crystal & symmetry & system & theory & remark & result \\
\hline
niobium silicide (Nb5Si3) & Fmmm & substitutional Sc impurity at the Nb site (4-fold site), 1 in 20 & r2SCAN & - & near-Fermi-level density of states (DOS, window half-width ≈ 0.4 eV) 0.342 states/eV per atom \\
Sb2Te2Se3 & C2/m & - & HSE06+D3(BJ) & doubtful: the cell and its end members may not have kept one structure & ΔE_mix vs. C2/m Sb2Te5 and C2/m Sb2Se5 -12.57 meV atom⁻¹ \\